DFT results

1. Ti4InN [Cmcm]: r2SCAN average QTAIM atomic volume of Ti 13.1 Å3, average QTAIM atomic volume of In 27.2 Å3, average QTAIM atomic volume of N 12.0 Å3
2. C9H10ClNO2 [P-1]: r2SCAN+rVV10 average QTAIM atomic volume of C 9.8 Å3, average QTAIM atomic volume of H 4.5 Å3, average QTAIM atomic volume of O 18.5 Å3, average QTAIM atomic volume of N 13.2 Å3, average QTAIM atomic volume of Cl 33.1 Å3
3. CaBeB2O5 [P2_1/c]: r2SCAN average QTAIM atomic volume of Ca 11.9 Å3, average QTAIM atomic volume of Be 1.3 Å3, average QTAIM atomic volume of B 1.3 Å3, average QTAIM atomic volume of O 13.2 Å3
4. Y2PdPt3Si4 [P-4m2]: r2SCAN average QTAIM atomic volume of Y 14.9 Å3, average QTAIM atomic volume of Pd 18.7 Å3, average QTAIM atomic volume of Pt 24.8 Å3, average QTAIM atomic volume of Si 12.1 Å3
5. Sc4NiIrCu2 [R-3m]: r2SCAN average QTAIM atomic volume of Sc 10.8 Å3, average QTAIM atomic volume of Ni 22.2 Å3, average QTAIM atomic volume of Ir 28.0 Å3, average QTAIM atomic volume of Cu 19.3 Å3
6. beta-zirconium nitride iodide: r2SCAN+rVV10 average QTAIM atomic volume of Zr 11.9 Å3, average QTAIM atomic volume of N 14.1 Å3, average QTAIM atomic volume of I 37.2 Å3
7. CeAsS [Pnma]: r2SCAN average QTAIM atomic volume of Ce 19.5 Å3, average QTAIM atomic volume of As 23.9 Å3, average QTAIM atomic volume of S 25.7 Å3
8. MgZn2-type HfAl2: r2SCAN average QTAIM atomic volume of Hf 17.5 Å3, average QTAIM atomic volume of Al 16.9 Å3
9. Co3FeS8 [R-3]: r2SCAN average QTAIM atomic volume of Co 9.7 Å3, average QTAIM atomic volume of Fe 9.3 Å3, average QTAIM atomic volume of S 16.0 Å3
10. TiAl [Pmma]: r2SCAN average QTAIM atomic volume of Ti 13.2 Å3, average QTAIM atomic volume of Al 19.1 Å3
11. Hf4PdAg [P4/mmm]: r2SCAN average QTAIM atomic volume of Hf 17.9 Å3, average QTAIM atomic volume of Pd 22.2 Å3, average QTAIM atomic volume of Ag 23.1 Å3
12. Cs2PtU3O12 [R-3m]: r2SCAN average QTAIM atomic volume of Cs 40.1 Å3, average QTAIM atomic volume of Pt 12.2 Å3, average QTAIM atomic volume of U 14.3 Å3, average QTAIM atomic volume of O 15.7 Å3
13. C15H17F2NO [P-1]: r2SCAN+rVV10 average QTAIM atomic volume of C 9.0 Å3, average QTAIM atomic volume of H 6.3 Å3, average QTAIM atomic volume of O 14.2 Å3, average QTAIM atomic volume of N 11.4 Å3, average QTAIM atomic volume of F 15.8 Å3
14. Rb2Ni2PdS4 [Fmmm]: r2SCAN average QTAIM atomic volume of Rb 27.6 Å3, average QTAIM atomic volume of Ni 13.6 Å3, average QTAIM atomic volume of Pd 19.6 Å3, average QTAIM atomic volume of S 26.6 Å3
15. Mg2IrAu [P4/mmm]: r2SCAN average QTAIM atomic volume of Mg 5.1 Å3, average QTAIM atomic volume of Ir 26.8 Å3, average QTAIM atomic volume of Au 26.5 Å3
16. CaNiIrP2 [I-4m2]: r2SCAN average QTAIM atomic volume of Ca 12.0 Å3, average QTAIM atomic volume of Ni 11.8 Å3, average QTAIM atomic volume of Ir 19.1 Å3, average QTAIM atomic volume of P 16.2 Å3